Simulation summary

crystal, symmetry, functional, remark, excess enthalpy over a mechanical mixture of P4/mmm ZrIr2Co and P4/mmm ScIr2Co [meV per atom]
Zr2ScIr6Co3, "C2/m, No. 12", PET-OMat-S (machine-learned potential), doubtful: the cell and its end members may not have kept one structure, 2.018